Simulation summary

NpSn3 (space group Pm-3m) / DFT (r2SCAN) / states at Fermi level with spin-orbit coupling: 0.63 per eV per atom
Ni2PdSn4 (space group R-3m) / DFT (r2SCAN) / states at Fermi level with spin-orbit coupling: 0.32 per eV per atom